Calculated properties

crystal, symmetry, theory, bulk modulus K [GPa]
Ni3Cu4, C2/m, PET-OMat-S (machine-learned potential), 171